Calculations on ordered Mg0.5Zn0.5In2O4 (space group F-43m, cubic) with DFT-r2SCAN yield a D_calc of 6.303 g cm⁻³, a mean NN distance of 2.071 Å, a unit-cell parameter a of 8.935 Å, a mean separation ⟨d⟩ between magnesium and its 4 closest neighbors of 2.029 Å and a mean separation ⟨d⟩ between zinc and its 4 closest neighbors of 2.027 Å.

With DFT-r2SCAN, we obtain for the (10-10) surface of RuIr2NiAl4 (space group R-3m) (6.0 Å film) (remark: doubtful: it includes the strain energy of another functional's geometry) a γ_surf of 2.5 J/m2.

Calculations on a neutral vacancy on the zinc sublattice (V_Zn) in spinel ZnCr2Se4 (relative to the pure elements, supercell of 28 atoms) with DFT (LDA) (remark: doubtful: it includes the strain energy of another functional's geometry) yield an energy of formation of 1.8 eV.

Calculations on a two-dimensional structure of CdCl2-type NiCl2 (space group R-3m, rhombohedral) (2-layer stack) with DFT (LDA) yield a CBM depth below vacuum of 5.7 eV.

With DFT-PBE, we obtain for a fluorine-for-hydrogen substitution (F_H) in cubic TiH2 (substitution level 1/16) a unit-cell parameter a of 4.487 Å, a mean dopant–neighbour distance over the 4 closest atoms of 2.036 Å and a relative variation of the volume per atom of 4.442 %.

Calculations on the (11-20) surface of PtAu (space group P-6m2) (9.7 Å film) with DFT-r2SCAN yield a calculated band gap of 0.0 eV. Measurements on bulk Au0.5Pt0.5 (alloy) find a band gap of 0 eV (metallic, no gap).

With PET-OMAD-S (machine-learned potential), we obtain for the (100) surface of MnP-type IrSi (space group Pnma) (13.9 Å film) a γ_surf of 2.8 J/m2.

Calculations on a thin (100)-oriented layer of Mg5ZnO6 (approximately 13 Å thick) with HSE06@PBE yield a calculated band gap of 4.9 eV.

With WC, we obtain for the (110) surface of BN (space group F-43m) (5.1 Å film) (remark: doubtful: it includes the strain energy of another functional's geometry) a γ_surf of 3.0 J/m2.

With r²SCAN+rVV10, we obtain for NbSnS2Se2 (space group Pm, monoclinic) a calculated band gap of 0.0 eV.

Calculations on Y2ScGaAlN5 (space group Cm, monoclinic) with DFT (LDA) (remark: doubtful: it includes the strain energy of another functional's geometry) yield a mixing energy relative to Y2Sc2AlN5 and Y2Ga2AlN5 in the Cm structure of 19.24 meV/atom.

With PBE+D3(BJ), we obtain for a two-dimensional structure of ordered Zr0.5Ti0.5Se0.5S2.5 (space group Pm, monoclinic) (1 ML) (remark: doubtful) a valence band maximum below the vacuum level of 5.7 eV.

With DFT-PBEsol, we obtain for a cadmium-for-gold substitution (Cd_Au) (next to 4 Bi and 8 Pd) in Pd6Au3In2Bi (space group Fmmm, orthorhombic) (substitution level 1/6) a substitution energy of -0.2 eV.

With DFT (LDA), we obtain for ordered Mg0.5Cd0.5Cr2Se4 (space group F-43m, cubic) a hole eff. mass (directional harmonic avg.) of 1.647 m_0 and a highest spin magnetic moment among all atomic sites of 3.296 μ_B.

With DFT-PBE, we obtain for hcp Fe(0001) surface (thickness t = 5.7 Å) (remark: doubtful) a vacuum work function of 5.1 eV. When Fe (Im-3m) is measured, the work function is 4.67 eV.

Calculations on a sheet of Nb2W3S5Se5 (space group Cm) (1 layer) with DFT-r2SCAN (remark: doubtful: it includes the strain energy of another functional's geometry) yield an enthalpy of formation of -0.9 eV/atom.

With PBE+D3(BJ), we obtain for wurtzite GaP(10-10) surface (space group P63mc, hexagonal) (thickness t = 6.7 Å) a valence band maximum below the vacuum level of 5.3 eV. Experimentally, GaP (F-43m) has an ionisation energy of 5.86 eV.

Calculations on Nb2WCN2(11-20) surface (space group P3m1, trigonal) (thickness t = 8.8 Å) with DFT-PBE yield a mean NN distance of 2.137 Å, a film thickness t from the outermost nuclear positions of 7.305 Å and a min. internuclear distance of 2.021 Å.

Calculations on a neutral vacancy on the nitrogen sublattice (V_N) (site 3 of 8) in ordered Ge1.5Si1.5N4 (space group P3, trigonal) (relative to the pure elements, supercell of 28 atoms) with DFT (LDA) (remark: doubtful: it includes the strain energy of another functional's geometry) yield an energy of formation of 6.2 eV.

With PET-OMat-S (machine-learned potential), we obtain for ordered Ga0.5Al0.5As0.5Sb0.5(11-20) surface (space group R3m, rhombohedral) (thickness t = 4.2 Å) a γ_surf of 0.4 J/m2.

Calculations on a neutral native oxygen interstitial (O_i) in ordered Hf0.5Zr0.5SiO4 (space group Pm, monoclinic) (relative to the pure elements, supercell of 24 atoms) with MACE-MPA-0+D3(BJ) (machine-learned potential) yield an energy of formation of 1.6 eV.

With DFT-PBE, we obtain for Zr2TiN3(001) surface (space group I4/mmm, tetragonal) (thickness t = 20.3 Å) an average DOS within approximately ±0.2 eV of the Fermi level of 0.363 states/eV per atom.

Calculations on the (001) surface of Ni3Sn2Sb2 (space group C2/m) (15.1 Å film) with DFT-PBEsol yield a vacuum work function of 4.2 eV.

Calculations on NbW2MoS8 (space group P-6m2, hexagonal) with PBE+D3(BJ) yield a unit-cell parameter a of 3.187 Å and a c-axis length of 24.05 Å.

With DFT-PBE, we obtain for ordered Hf0.75Ti0.25O2 (space group P-43m, cubic) an ε(0) of 32.

With LAK, we obtain for a neutral vacancy on the oxygen sublattice (V_O) (site 2 of 6) in monoclinic WO3 (space group P21/c, monoclinic) (32-atom simulation cell, W-rich chemical potentials) (remark: doubtful: it includes the strain energy of another functional's geometry) an energy of formation of 1.8 eV.

Calculations on ordered In0.5Al0.5N(11-20) surface (space group P3m1, trigonal) (thickness t = 5.0 Å) with DFT-PBEsol yield a γ_surf of 1.7 J/m2.

Calculations on GaAlAs2 (space group Cm) with PET-OMAD-S (machine-learned potential) yield a volume of 23 Å³/atom.

With optB88-vdW, we obtain for the (10-10) surface of 2H-SiC (space group P63mc) (13.4 Å film, hydrogen-capped) (remark: doubtful: it includes the strain energy of another functional's geometry) an excess energy per unit surface area vs. the bulk and free H2 molecules of 0.092 J/m2.

With MACE-MPA-0 (machine-learned potential), we obtain for a neutral O vacancy (next to 6 Mg) in Mg2ZnO3 (space group C2/m) (under -1% of biaxial strain in the (11-20) plane ({110} on the underlying cubic axes), 24-atom cell, from the pure elements) an energy of formation of 7.4 eV.

Calculations on TiNi2AuZn2(110) surface (space group P4mm, tetragonal) (thickness t = 4.2 Å) with DFT-PBE yield a γ_surf of 1.3 J/m2.

Calculations on a neutral vacancy on the germanium sublattice (V_Ge) in ordered Ge0.125Si0.875 (space group P-43m, cubic) (32-atom host supercell) with DFT-PBEsol (remark: doubtful: the moment doesn't fit the electron count, so bands are partly filled on this k-mesh) yield a total spin moment m_s of the cell of 0.666 μ_B and a highest spin magnetic moment among all atomic sites of 0.037 μ_B.